Simulation summary

When a pair of substitutional Ta and F atoms on the Cu sublattice of copper [Fm-3m] (108-site supercell, 4.44 Å apart, on lattice sites 4.37 Å apart, sharing 1 host neighbour) is calculated with RPBE on rescaled r2SCAN geometries (remark: the same calculation in r2SCAN missed its lab check on indium's pairs in Cu and Ag; the interaction reaches far, so further shells and periodic images may matter), the Eb (positive if bound) is 0.076 eV.

When the product complex of the gas-phase protolysis TaCp(CO)4 + HI → TaI(CO)4 + CpH (singlet) is calculated with ωB97M-V//ωB97X-D3(BJ) (remark: not checked against measurements), the ΔH_298 with respect to the isolated reactants is -14.8 kJ/mol.

When Nb on Zr's site next to a vacancy of O in monoclinic ZrO2 [P21/c] (charge -1, spin 1, on the O site with 4 Zr at a mean 2.21 Å, about C1 symmetry, nucleus: Zr with 6 O at 2.01 to 2.32 Å, 3.3 Å from the atom with the most spin) is calculated with PBEsol on HSE06 geometries (remark: not checked against measurements), the quadrupole interaction constant eQV_zz/h for zirconium-91 is -24.5 MHz.

We ran ωB97M-V/SMD//B3LYP-D4 with 12 explicit outer waters on the aqueous species Ag(C3H4N2)2⁺ (linear, singlet, ligand bound by 2 ring N, protonated at ring N ×2; ligand, in any protonation state: imidazole) and found that its total IAO charge on the outer water molecules is 0.13 e.